DFT results

diamond cubic elemental silicon, Se substitutional complexed with Cl in an interstitial position, charge 0, spin 1/2, about Cs symmetry, nucleus: Si with 4 Si at 2.35 to 2.36 Å, 4.65 Å from the atom with the most spin, mean of 2 alike by HSE06 hybrid DFT (remark: probably depends on the cell's size; sensitive to the k-mesh; the isotropic part lacks core polarization) => ²⁹Si principal hyperfine coupling constant (smallest in magnitude) -21.5 MHz, ²⁹Si principal hyperfine coupling constant (intermediate in magnitude) -21.5 MHz, largest-magnitude principal component of A(²⁹Si) -22.1 MHz
beta-Si3N4 in P63/m, Hf on Si's site next to a vacancy of N, charge -2, spin 1/2, on the N site with 3 Si at a mean 1.74 Å, about Cs symmetry, nucleus: Si with 4 N at 1.68 to 1.75 Å, 3.29 Å from the atom with the most spin by HSE06 hybrid DFT (remark: the isotropic part lacks core polarization) => ²⁹Si principal hyperfine coupling constant (smallest in magnitude) -37.8 MHz, ²⁹Si principal hyperfine coupling constant (intermediate in magnitude) -38.1 MHz, largest-magnitude principal component of A(²⁹Si) -43.3 MHz
alpha-quartz silicon(IV) oxide in #154, Al on the Si site complexed with K in an interstitial position, charge +1, spin 1/2, about C1 symmetry, nucleus: Si with 4 O at 1.59 to 1.67 Å, 1.67 Å from the atom with the most spin by HSE06 hybrid DFT (remark: HSE06, which gave the structure, may spread the hole too far; the isotropic part lacks core polarization) => ²⁹Si principal hyperfine coupling constant (smallest in magnitude) 19.6 MHz, ²⁹Si principal hyperfine coupling constant (intermediate in magnitude) 22.0 MHz, largest-magnitude principal component of A(²⁹Si) 22.2 MHz
3C-carborundum, Zn on the Si site, 3C polytype, charge +1, spin 3/2, about Td symmetry, nucleus: Si with 4 C at 1.87 to 1.89 Å, 1.87 Å from the atom with the most spin, mean of 12 alike by HSE06 hybrid DFT (remark: the isotropic part lacks core polarization) => ²⁹Si principal hyperfine coupling constant (smallest in magnitude) 6.75 MHz, ²⁹Si principal hyperfine coupling constant (intermediate in magnitude) 8.19 MHz, largest-magnitude principal component of A(²⁹Si) 8.46 MHz